Simulation summary

Q: What does HSE06 on r2SCAN geometries give for an O atom (bonded to 1 In and 2 Ga at 1.84 to 2.09 Å) in low-density a-InGaZnO4 model with ρ = 5.53 g·cm⁻³ (quenched sample no. 6, free of defects) (remark: such values missed their lab check; a learned potential made the glass)?
A: The ¹⁷O quadrupolar coupling constant C_Q is 5.83 MHz.